Computed values

gas-phase reaction RuBr3 + SiH4 → RuHBr2 + SiH3Br / transition-state theory on CCSD(T)//PBE0-D3(BJ) (remark: not checked against measurements; the program warned about an electronic state; oxidative addition wasn't searched) / common logarithm of the pseudo-unimolecular rate constant in s⁻¹ at 200 °C with the co-reactant at 100 Pa: 2.3 / common logarithm of the pseudo-unimolecular rate constant in s⁻¹ at 300 °C with the co-reactant at 100 Pa: 2.4 / common logarithm of the pseudo-unimolecular rate constant in s⁻¹ at 400 °C with the co-reactant at 100 Pa: 2.5
fivefold-coordinated site on the α-AlF3 (01-12) surface, reaction Al* + 3 F* + iPrOH(g) → Al vacancy + AlF2(OiPr)(g) + HF(g) at a top Al atom (originally bonded to 5 F), lateral cell area of 1.92 nm² / RPBE//r2SCAN+rVV10 (remark: r2SCAN+rVV10 missed its lab check on which materials etch) / overall reaction energy, normalised to the number of atoms removed: 3.77 eV
ordered AlSb0.125As0.875 in F-43m, Mg interstitial, ordered phase of the alloy / r2SCAN with HSE06 band edges (remark: a lower state may be missing; the guest may have taken a host atom's site) / (+2/0) charge transition level above the VBM: 1.42 eV / (+2/0) charge transition level below the CBM: 0.23 eV
Si in Fd-3m, Tl dopant on the Si lattice site at the Shockley partial with 90° between its line and Burgers vector, Burgers vector 1/6⟨112⟩, line along ⟨110⟩, glide plane (111), core structure: glide set, with the single-period reconstruction, one defect per 15.4 Å of line / dielectric-dependent r2SCAN hybrid on r2SCAN geometries (remark: the same calculation in r2SCAN missed its lab check) / defect–dislocation binding energy for q = -1, positive for attraction: 0.76 eV